Computed values

crystal	symmetry	theory	formation energy from the elements [eV atom⁻¹]
Y3CuAg2Al3	P-62m	r²SCAN	-0.49
tetragonal Ni-Cu-Al compound NiCu2Al3	P4/mmm, #123	r²SCAN	-0.38